Calculated properties

compound, system, functional, remark, carrier drift mobility (300 K) [cm²/Vs], weighted mobility μ_w at 300 K [cm²/Vs], D(300 K) [cm²/s], transport relaxation time τ at 300 K [fs], transport effective mass at 300 K [mₑ], total density-of-states effective mass at 300 K [mₑ]
R-diniobium pentoxide, CB electrons, PBEsol on HSE06 bands, "Along at least one direction, the mobility isn't converged; The power factor isn't converged with the carriers' mesh of wavevectors", 110, 78, 2.8, 44, 0.69, 0.79